Computed values

* HfSn3O8 in P-42m, at 2 GPa: revPBE (remark: doubtful) directional harmonic mean hole mass ⟨1/mh*⟩⁻¹ 1.501 m0
* MnAsTe3 in C2/m, no. 12: vdW-DF-C09 total magnetic moment per atom 0.00 μ_B/atom
* Ti2NbN3 in C2/m, no. 12, +3.6% shear, axes [010] and [100]: r²SCAN density of states N(E) averaged over approximately EF ± 0.4 eV 0.408 states/eV per atom
* NiHgAl4 in R-3m, no. 166, (0001) biaxial strain, ε∥ = -3%, ε⊥ = 0: GGA-PBEsol computed band gap Eg 0.00 eV